crystal	symmetry	system	functional	remark	result
decomposition of surface-bound CF2 to surface-bound CF and F on Ru(0001) with 3.9 coadsorbed C atoms per nm²	-	1.02 nm² surface supercell	r2SCAN+rVV10//rev-vdW-DF2	the same calculation in rev-vdW-DF2 missed its lab check on clean surfaces' barriers; the search may have missed a lower arrangement of the layer	E_TS − E_IS, with the adsorbed reactant as initial state 0.24 eV; reverse E_a relative to isolated adsorbed products 0.91 eV; TS energy shift, covered minus clean surface, gas-referenced 0.22 eV
MoO2Cl2 adsorbed on bare Ge(100), with buckled dimers (p(2×2))	-	coverage 0.78 per nm², intact	ωB97M-V//r2SCAN+rVV10	the same calculation in r2SCAN+rVV10 missed its lab check	adsorption energy E_ads (negative = exothermic) -1.58 eV
amorphous InGaZnO4	-	Zn atom (neighbours O at 1.99, 1.99, 1.99 and 2.00 Å; nearest metal Zn at 2.81 Å; 4.59 Å from the defect) at an O vacancy (charge +1; the missing O was bonded to 1 In, 1 Ga and 2 Zn; nearest metals Ga at 1.9 Å, Zn at 2.3 Å, In at 2.4 Å, Zn at 2.4 Å and In at 3.6 Å)	HSE06 on r2SCAN geometries	not checked against measurements; a learned potential made the glass; it may ionize in a larger cell; the isotropic part lacks core polarization; this form is never the stable one in HSE06	zinc-67 isotropic hyperfine constant 18.8 MHz; ⁶⁷Zn hyperfine coupling A_xx (smallest-magnitude principal value) 18.0 MHz; principal ⁶⁷Zn HFCC (middle in magnitude) 18.1 MHz; largest-magnitude principal value of the ⁶⁷Zn hyperfine tensor 20.1 MHz
reaction Ta(CH3O)5(g) + Si2H6(g) → TaSi2(s) + 5 CO(g) + 21/2 H2(g)	-	-	ωB97M(2) with measured sublimation enthalpies and rev-vdW-DF2's formation energy of the solid	the same calculation in ωB97M-V missed its lab check	enthalpy of reaction at 298 K 6.99 eV
unmodified molybdenum (110)	-	ordered monolayer of the thiol C18H38S (R-SH → RS* + ½ H2, R = octadecyl), coverage 4.09 molecules nm⁻², 2 per surface cell	rev-vdW-DF2	this kind of calculation missed its lab check; such changes were mostly too negative	work-function modification Δϕ due to the coating -1.96 eV
charge-compensated wurtzite GaN with 2.08% of the cation sites and 2.08% of the N sites vacant	-	fully relaxed Ga47N47 supercell, single-domain	r2SCAN+rVV10	-	clamped-ion piezoelectric constant e33 -0.81 C/m2; e33^int 1.57 C/m2; clamped-ion elastic stiffness C33 438 GPa
a-Ga-Zn-O (cation ratio Ga:Zn = 1:1)	-	Zn atom (bonded to 4 O; 3.57 Å from the defect) at an O vacancy holding two H (charge +2; as one H on metal and a hydroxyl; the missing O was bonded to 2 Ga and 1 Zn; nearest metals Ga at 1.7 Å, Ga at 2.1 Å, Zn at 2.2 Å, Zn at 3.3 Å and Zn at 3.5 Å)	LAK on r2SCAN geometries	such values missed their lab check; a learned potential made the glass	⁶⁷Zn quadrupole coupling constant (C_Q) -25.5 MHz
an isolated pair of neutral S and W atoms	-	lowest electronic state found, positive if the W end is positive	scalar-relativistic r2SCAN	-	electric dipole moment μ(r = 0.6 Å) -2.53 D; electric dipole moment μ(r = 0.7 Å) -0.33 D; electric dipole moment μ(r = 0.8 Å) -0.97 D; electric dipole moment μ(r = 0.9 Å) 0.25 D; electric dipole moment μ(r = 1 Å) 0.96 D; electric dipole moment μ(r = 1.1 Å) 0.96 D
Pca2₁ HfO2 with Y on 6.25% and Nb on 6.25% of the cation sites	-	zero stress, one Hf28Y2Nb2O64 SQS supercell, best unconstrained minimum-energy path found for switching 32 f.u.	r2SCAN	not checked against measurements	activation barrier for ferroelectric switching 61.3 meV per formula unit
gas-phase ion-pair formation e⁻ + Ga(C5Me5)Me → Ga(C5Me5)⁺ + CH3⁻ + e⁻	-	-	r2SCAN-D4//ωB97X-D3(BJ)	not checked against measurements; a structure keeps a stray imaginary mode	thermochemical onset at 0 K 7.58 eV
the gas-phase dissociative ionization e⁻ + BiF4 → BiF3⁺ + F + 2 e⁻	-	-	CCSD(T)//ωB97X-D3(BJ)	not checked against measurements	thermochemical onset at 0 K 13.33 eV
Pca2₁ ZrO2 with Ga on 6.25% and Nb on 6.25% of the cation sites	-	zero external stress, random alloy modelled by one Zr28Ga2Nb2O64 SQS	r2SCAN+rVV10	-	effective coordination of Ga atoms 5.5; average bond distance of Ga to its bonded neighbors 2.014 Å; effective coordination of Zr atoms 6.6; average bond distance of Zr to its bonded neighbors 2.139 Å; effective coordination of Nb atoms 6.3; average bond distance of Nb to its bonded neighbors 2.033 Å
β-Si3N4(0001) (6.0 NH2/nm², 6.0 NH/nm²)	-	C atom (in C8H8O2Ru; bonded to H, 2 C and Ru; C-C 1.43 to 1.51 Å, C-Ru 2.23 Å; one of 2 alike) of the adsorbed product of the step Ru(chd)(CO)3 → Ru(chd)(CO)2* + CO (chd = 1,3-cyclohexadiene), at a coverage of 0.67/nm²	PBEsol ΔSCF on r2SCAN+rVV10 geometries	its lab check passed, but had no case like this; the product may have lower forms	binding energy E_b of the carbon 1s level with respect to the vacuum level of the surface without adsorbates (calibrated to one measured line) 288.12 eV
(101) surface of tetragonal (P42/nmc) Hf0.5Zr0.5O2	-	indexed on the primitive cell, with water at a chemical potential of -1.5 eV from a free molecule's energy at 0 K, lowest termination found	r2SCAN+rVV10	this method missed its lab check	surface energy 1.40 J/m²
aqueous conversion of [Cu(C5H7NO4)(H2O)]⁻ (distorted T-shaped, singlet, ligand bound by 1 amine N and 1 carboxyl O) to [Cu(C5H7NO4)(H2O)2]⁻ (T-shaped, singlet, ligand bound by 1 amine N)	-	balanced by liquid water; ligand, in any protonation state: L-glutamate	ωB97M-V/SMD//B3LYP-D4 with no outer waters	not checked against measurements	ΔG°(25 °C) 12.2 kJ mol⁻¹
Cu (copper)	Fm-3m	Mg_Cu + H_i defect complex, 108-site supercell, pair separation 3.09 Å, 3 common host neighbors, H coordinated by 6 Cu	RPBE on rescaled r2SCAN geometries	not checked against measurements	pair binding energy (positive when binding is favorable) 0.006 eV
the gas-phase oxidative addition IrCl(CO)2 + H2 → IrH2Cl(CO)2	-	-	ωB97M-V//ωB97X-D3(BJ)	this method missed its lab check on transition metals' reaction enthalpies	ΔH of reaction at 298 K -83.8 kJ mol⁻¹; reaction free energy ΔG at 100 °C and 1 bar -36.6 kJ mol⁻¹; reaction free energy ΔG at 200 °C and 1 bar -23.6 kJ mol⁻¹; reaction free energy ΔG at 300 °C and 1 bar -10.4 kJ mol⁻¹; reaction free energy ΔG at 400 °C and 1 bar 2.7 kJ mol⁻¹
ThCr2Si2-type YIr2Si2	-	DFT-r2SCAN optimised crystal structure	PBEsol + Boltzmann transport with a constant relaxation time	the same calculation in r2SCAN missed its lab check on Hall coefficients for a constant mean free path	ordinary low-field Hall coefficient R_H for B ∥ a at 295 K (negative for electrons) 5.74 ×10⁻¹⁰ m³/C; low-field ordinary R_H (295 K, H ∥ c) 4.52 ×10⁻¹⁰ m³/C; directionally averaged low-field Hall coefficient R_0 at T = 295 K 5.33 ×10⁻¹⁰ m³/C
gas-phase dissociation SbCl2(OEt) → SbCl2 + OEt	-	-	PBE0-D3(BJ)//ωB97X-D3(BJ)	not checked against measurements; a structure keeps a stray imaginary mode	dissociation energy at 0 K 2.92 eV
aqueous cleavage of the Si-O bond of Si(C3H7)(OH)2-OSiH3 (a cluster model of a low-k film or a silane's monolayer) by water	-	+3 explicit H2O, pure H2O, associative	ωB97M-V/C-PCM//B3LYP-D4	this method missed its lab check; in ωB97M-V/SMD it lies below a neighboring minimum, so is no barrier from that side	Gibbs free energy of the first transition state (Si-O bond formation and 2 H transfers) relative to the separated reactants at 25 °C 110.1 kJ mol⁻¹
otherwise H-terminated Si(001)-(2×1)	-	reaction SiH3CH3(g) → SiH3* + CH3* (dissociative adsorption; SiH3 goes to the Ge atom and CH3 to the Si atom) at the two atoms of one dimer (bare Si and bare Ge), surface cell area 2.36 nm²	HSE06-D3(BJ)//r2SCAN+rVV10	r2SCAN+rVV10 missed its lab check on barriers	activation energy with respect to the adsorbed reactant 1.35 eV; transition-state energy relative to the separated reactants 0.69 eV; reverse barrier height E_b,rev 3.00 eV; effective energy barrier (largest climb from any state to any later state on the path) 1.35 eV
Si(100)-(2×1):Cl with one Cl per dimer atom	-	reaction PCl3 → PCl2* + Cl* (opening one of the surface's Si-Si bonds), lateral cell area 1.18 nm², under 10 Pa of gas	transition-state theory on r2SCAN+rVV10	this method missed its lab check on sticking probabilities	Arrhenius activation energy of the reaction from the adsorbed state at 250 °C 2.25 eV; log10 of the forward prefactor in s⁻¹ at 250 °C, with the adsorbed state as the initial state 12.3; log k (base 10, k in s⁻¹) for the surface reaction from the adsorbed state at 250 °C -9.3; log10 of the back-reaction rate constant in s⁻¹ at 250 °C 5.5; log10 of the site-normalized forward reaction rate in s⁻¹ at 250 °C, treating the reaction as irreversible -19.1
aqueous-phase oxidative attack of H2O2 on the Ge–Ge bond of a GeH2F-GeH3 cluster representing germanium	-	multistep oxidation in 1 M etchant with 3 extra explicit solvent waters	ωB97M-V/SMD//B3LYP-D4	this method missed its lab check; in ωB97M-V/SMD it lies below a neighboring minimum, so is no barrier from that side	Gibbs free energy of the first transition state (Ge-O bond formation and 2 H transfers) relative to the separated reactants at 25 °C 69.3 kJ mol⁻¹
dissociative electron ionisation of an isolated SF2Br molecule into SFBr⁺, atomic fluorine and 2 outgoing electrons	-	-	CCSD(T)//ωB97X-D3(BJ)	not checked against measurements	thermochemical onset at 0 K 11.49 eV